Calculated properties

With r2SCAN meta-GGA, we obtain for Ga1 In3 N4 in Pm (+2.4% [010]/[100] shear strain) (remark: without LO-TO splitting) a highest phonon wavenumber at q = 0 (without LO–TO splitting) of 624 1/cm.
With PET-MAD-S 1.6 (machine-learned potential), we obtain for a sheet of Ge2CO2 (-3% biaxial strain in its plane) (remark: without LO-TO splitting) a highest phonon wavenumber at q = 0 (without LO–TO splitting) of 894 1/cm.